Relaxed structures from a DFT study of the aqueous cleavage of the Zr-O bond of Zr(OH)3-OZr(OH)3 (a cluster model of ZrO2) by HF2⁻; 2 further explicit waters

They can include metastable forms and fragments. Learned potentials proposed many of the starting structures.

The reactants' complex (2 F, 11 H, 9 O and 2 Zr atoms, charge -1, singlet), relaxed in B3LYP-D4 in a continuum of water:
24
pbc="F F F"
O -0.978 2.803 -0.287
Zr -0.946 0.677 0.618
O 0.003 0.189 -1.494
O -2.706 0.401 -0.279
O -0.487 -1.199 1.141
Zr 0.381 -2.73 0.277
O 0.194 -4.512 1.165
O -0.414 -2.594 -1.577
O 2.304 -2.297 0.082
F 2.51 0.15 -0.895
F 1.139 3.816 0.453
O 1.198 1.335 0.935
O -1.469 1.446 2.387
H -1.091 2.863 -1.248
H -0.243 -0.727 -1.764
H -3.187 0.819 -1.006
H -0.454 -4.781 1.832
H -0.205 -3.17 -2.326
H 2.497 -1.389 -0.278
H 1.003 0.165 -1.403
H 1.826 0.897 0.278
H 1.305 2.334 0.805
H -2.057 2.173 2.63
H -0.123 3.33 -0.046

The products' complex (2 F, 11 H, 9 O and 2 Zr atoms, charge -1, singlet), relaxed in B3LYP-D4 in a continuum of water:
24
pbc="F F F"
O 1.937 0.46 -3.578
Zr 0.939 0.978 -1.865
O 1.762 0.986 0.036
O 0.596 -1.081 -1.597
O 1.489 2.883 -2.234
Zr -1.549 -0.874 2.005
O -2.147 0.231 3.584
O -1.906 0.436 0.569
O 0.553 -0.006 2.083
F -3.21 -1.985 1.828
F -0.62 -2.31 3.113
O -1.075 1.312 -1.908
O -0.665 -2.177 0.334
H 1.965 -0.473 -3.831
H 1.214 -0.519 2.572
H 0.895 -1.777 -2.196
H -2.093 -0.018 4.517
H 2.034 3.457 -2.785
H 1.026 0.382 1.266
H 2.2 1.802 0.322
H -0.154 -1.739 -0.445
H -1.404 2.205 -2.089
H -0.14 -2.94 0.618
H -1.649 0.769 -0.32

An intermediate (2 F, 11 H, 9 O and 2 Zr atoms, charge -1, singlet), relaxed in B3LYP-D4 in a continuum of water:
24
pbc="F F F"
O -2.431 1.898 -0.282
Zr -1.52 -0.172 0.329
O -0.412 0.461 -1.621
O -2.799 -1.186 -0.84
O -0.141 -1.54 0.713
Zr 1.753 -1.79 0.182
O 2.288 0.009 1.096
O 1.966 -0.811 -1.639
O 3.043 -2.841 1.383
F 1.563 -3.517 -0.875
F -0.298 3.005 -1.032
O 0.053 1.377 1.078
O -2.579 -0.104 2.009
H -2.897 2.364 0.429
H 0.482 0.018 -1.711
H -2.703 -1.425 -1.773
H 3.141 0.461 1.061
H 2.081 -1.339 -2.443
H 3.44 -2.391 2.142
H -0.239 1.442 -1.596
H 0.966 0.947 1.111
H 0.116 2.122 0.429
H -3.188 0.503 2.45
H -1.686 2.51 -0.6

An intermediate (2 F, 11 H, 9 O and 2 Zr atoms, charge -1, singlet), relaxed in B3LYP-D4 in a continuum of water:
24
pbc="F F F"
O -0.954 -0.163 -3.447
Zr 0.085 -0.134 -1.709
O -1.39 -1.843 -1.124
O 1.435 -1.499 -0.968
O -0.652 0.841 -0.2
Zr -0.739 0.508 1.804
O -2.335 1.689 2.182
O 1.226 -0.813 1.594
O -1.673 -1.323 1.382
F -0.582 -0.06 3.762
F 0.727 1.916 2.14
O 1.483 1.243 -2.26
O 2.538 2.354 0.087
H -1.793 -0.623 -3.588
H -2.257 -1.822 -1.555
H 1.313 -2.451 -1.096
H -2.817 2.188 1.508
H 2.04 -0.357 1.857
H -1.656 -2.067 2
H -1.562 -1.734 -0.122
H 2.159 1.964 -0.734
H 2.147 1.14 -2.956
H 1.87 2.189 0.783
H 1.387 -1.144 0.661

An intermediate (2 F, 11 H, 9 O and 2 Zr atoms, charge -1, singlet), relaxed in B3LYP-D4 in a continuum of water:
24
pbc="F F F"
O 0.545 -0.941 -3.551
Zr 1.261 -0.639 -1.66
O -0.758 -1.665 -1.07
O 2.202 -2.438 -1.498
O 1.27 -0.152 0.309
Zr 0.096 0.388 1.777
O -0.795 1.903 0.633
O -0.124 1.247 -1.78
O -1.533 -0.865 1.276
F 0.594 -1.007 3.178
F 1.287 1.703 2.776
O 2.842 0.513 -2.229
O -1.447 1.133 3.489
H -0.321 -0.848 -3.968
H -1.484 -1.624 -1.709
H 2.623 -2.742 -0.683
H -1.66 2.297 0.807
H -0.471 1.563 -0.879
H -1.775 -1.601 1.854
H -1.139 -1.398 -0.166
H -1.383 2.058 3.775
H 3.443 0.928 -1.596
H -2.387 0.988 3.294
H -0.885 1.2 -2.377

An intermediate (2 F, 11 H, 9 O and 2 Zr atoms, charge -1, singlet), relaxed in B3LYP-D4 in a continuum of water:
24
pbc="F F F"
O 3.661 -0.562 0.718
Zr 1.709 -0.295 0.901
O 1.745 1.695 1.312
O 1.501 -1.568 2.452
O -0.475 -0.087 0.89
Zr -1.858 1.173 -0.254
O -0.48 0.59 -2.045
O -0.562 2.641 0.166
O -3.198 1.53 1.213
F -2.863 2.092 -1.735
F -2.692 -0.678 -0.68
O 1.357 -0.969 -1.039
O -0.866 -2.693 -1.149
H 4.536 -0.728 0.353
H -4.02 1.038 1.347
H 0.661 -1.639 2.929
H -0.913 0.153 -2.794
H -0.895 -0.941 1.077
H 0.268 -0.021 -1.753
H 2.562 2.207 1.221
H -0.04 -2.162 -1.115
H 2.119 -1.2 -1.59
H -1.569 -2.026 -1.004
H 0.312 2.454 0.58

An intermediate (2 F, 11 H, 9 O and 2 Zr atoms, charge -1, singlet), relaxed in B3LYP-D4 in a continuum of water:
24
pbc="F F F"
O -1.196 2.471 1.881
Zr -1.611 1.098 0.477
O -3.388 0.406 1.152
O -2.334 2.378 -0.906
O 0.478 1.106 -0.133
Zr 2.129 -0.27 -0.691
O 1.528 -1.328 1.021
O 3.695 -1.543 -0.932
O -0.802 -0.621 1.766
F 2.584 0.682 -2.433
F 3.205 1.147 0.308
O -1.632 -0.522 -1.12
O 0.668 -1.315 -1.814
H -0.364 2.856 2.186
H -3.571 -0.376 1.691
H -2.677 2.137 -1.778
H -0.713 -0.886 -1.429
H 4.027 -2.209 -0.316
H -1.374 -1.392 1.889
H 0.129 -0.972 1.506
H 1.807 -2.232 1.223
H -2.193 -1.289 -0.93
H 0.88 1.939 0.16
H 0.725 -1.262 -2.779

An intermediate (2 F, 11 H, 9 O and 2 Zr atoms, charge -1, singlet), relaxed in B3LYP-D4 in a continuum of water:
24
pbc="F F F"
O -2.307 -0.349 2.48
Zr -1.382 1.184 1.55
O 0.634 1.292 1.777
O -1.971 2.638 2.778
O -0.602 -0.59 0.104
Zr 0.649 -0.192 -2.06
O 1.527 0.186 -3.827
O 1.848 -1.813 -1.501
O 1.632 1.017 -0.792
F -0.834 1.208 -2.41
F -0.795 -1.564 -2.513
O -2.167 1.849 -0.15
O 1.271 -2.124 1.075
H -2.392 -1.233 2.096
H 1.037 1.926 2.388
H -1.994 2.709 3.742
H 2.308 -0.275 -4.165
H 1.701 -2.672 -1.923
H -1.756 1.66 -1.022
H 1.373 1.172 0.144
H 1.642 -2.074 0.146
H 0.044 -1.19 0.605
H -1.345 -1.162 -0.151
H 1.878 -1.605 1.625

An intermediate (2 F, 11 H, 9 O and 2 Zr atoms, charge -1, singlet), relaxed in B3LYP-D4 in a continuum of water:
24
pbc="F F F"
O 0.592 1.275 2.056
Zr -0.864 -0.115 2.044
O -2.113 0.691 3.401
O -2.064 -1.503 1.142
O 0.613 -0.876 0.134
Zr 1.625 0.411 -1.774
O 2.595 1.431 -3.197
O -0.29 1.283 -1.804
O 0.938 -1.136 -2.867
F 3.171 -0.67 -1.019
F 1.936 1.767 -0.267
O -1.692 1.222 0.343
O 0.134 -1.487 3.169
H 1.123 1.536 1.277
H -2.926 0.266 3.71
H -2.276 -1.599 0.204
H 2.638 1.195 -4.134
H -0.878 0.985 -2.513
H -2.585 0.974 0.059
H 0.094 -1.594 -2.972
H -0.143 -2.411 3.239
H 1.381 -1.296 0.561
H 0.126 -1.614 -0.275
H -1.133 1.264 -0.516

An intermediate (2 F, 11 H, 9 O and 2 Zr atoms, charge -1, singlet), relaxed in B3LYP-D4 in a continuum of water:
24
pbc="F F F"
O 2.082 -1.87 0.208
Zr 0.556 -1.101 1.309
O -3.405 0.866 -0.421
O 0.355 -1.516 3.267
O -0.543 0.396 0.69
Zr -1.459 1.142 -0.936
O 0.698 1.104 -1.747
O -1.397 3.108 -0.498
O 2.085 0.53 1.83
F 2.525 1.823 -0.222
F -1.776 1.416 -2.932
O -1.478 -1.097 -1.62
O -0.738 -2.49 0.471
H 2.926 0.236 2.212
H -3.833 0.002 -0.351
H 0.913 -2.126 3.771
H 0.846 1.504 -2.617
H -1.029 3.518 0.297
H 2.316 1.097 0.996
H 1.465 1.407 -1.137
H -2.258 -1.432 -2.087
H -1.268 -1.744 -0.874
H -0.476 -3.411 0.326
H 2.892 -1.36 0.064
